{"compound": "tetragonal Mg3Se2Te", "space_group": "I-4m2", "method": "PBEsol", "VRH shear modulus G [GPa]": 13.57, "isotropic Young's modulus in the Voigt–Reuss–Hill (VRH) scheme [GPa]": 36.89, "single-crystal elastic constant C11 [GPa]": 67.13, "single-crystal elastic constant C12 [GPa]": 26.89, "single-crystal elastic constant C13 [GPa]": 38.48}
{"compound": "monoclinic HfSe2Br2", "space_group": "C2/m", "method": "PET-OMAD-S+D3(BJ) (machine-learned potential)", "VRH shear modulus G [GPa]": 20.78, "isotropic Young's modulus in the Voigt–Reuss–Hill (VRH) scheme [GPa]": 50.74, "Poisson's ratio (Voigt–Reuss–Hill average)": 0.221}
{"compound": "monoclinic ordered Sb2S0.5Se0.5Te2", "space_group": "Cm", "method": "SevenNet-0+D3(BJ) (machine-learned potential)", "VRH shear modulus G [GPa]": 9.83, "isotropic Young's modulus in the Voigt–Reuss–Hill (VRH) scheme [GPa]": 27.27, "Poisson's ratio (Voigt–Reuss–Hill average)": 0.387}
{"compound": "tetragonal Cu2MgGeSe4", "space_group": "I-42m", "method": "PBEsol", "VRH shear modulus G [GPa]": 22.87, "isotropic Young's modulus in the Voigt–Reuss–Hill (VRH) scheme [GPa]": 61.35, "single-crystal elastic constant C11 [GPa]": 84.32, "single-crystal elastic constant C12 [GPa]": 58.07, "single-crystal elastic constant C13 [GPa]": 53.96, "single-crystal elastic constant C33 [GPa]": 79.46}
{"compound": "trigonal Au2AgSn2", "space_group": "P3m1", "method": "PET-OMat-S (machine-learned potential)", "VRH shear modulus G [GPa]": 3.42, "isotropic Young's modulus in the Voigt–Reuss–Hill (VRH) scheme [GPa]": 10.08, "single-crystal elastic constant C11 [GPa]": 73.28, "single-crystal elastic constant C12 [GPa]": 63.61, "single-crystal elastic constant C13 [GPa]": 58.50, "single-crystal elastic constant C33 [GPa]": 66.89}
{"compound": "Hg5AuCu2", "space_group": "I4/mmm", "method": "MACE-MPA-0 (machine-learned potential)", "VRH shear modulus G [GPa]": 4.83, "isotropic Young's modulus in the Voigt–Reuss–Hill (VRH) scheme [GPa]": 14.16, "max. Γ phonon freq. (computed cell) [cm^-1]": 128.4, "Poisson's ratio (Voigt–Reuss–Hill average)": 0.467, "aggregate compressional wave velocity V_P [km/s]": 2.344, "speed of sound (shear waves, polycrystal) [km/s]": 0.587}
{"compound": "tetragonal BeZnSnPbBi4", "space_group": "I-4", "method": "PET-OMat-S (machine-learned potential)", "VRH shear modulus G [GPa]": 15.24, "isotropic Young's modulus in the Voigt–Reuss–Hill (VRH) scheme [GPa]": 39.86, "single-crystal elastic constant C11 [GPa]": 46.60, "single-crystal elastic constant C12 [GPa]": 28.53, "single-crystal elastic constant C13 [GPa]": 28.04, "single-crystal elastic constant C33 [GPa]": 48.85}
{"compound": "orthorhombic Sc2YN3", "space_group": "Pmmn", "method": "PBEsol", "VRH shear modulus G [GPa]": 146.1, "isotropic Young's modulus in the Voigt–Reuss–Hill (VRH) scheme [GPa]": 350.5, "Poisson's ratio (Voigt–Reuss–Hill average)": 0.200, "aggregate compressional wave velocity V_P [km/s]": 8.830, "speed of sound (shear waves, polycrystal) [km/s]": 5.408, "Debye temperature (elastic) [K]": 771.3}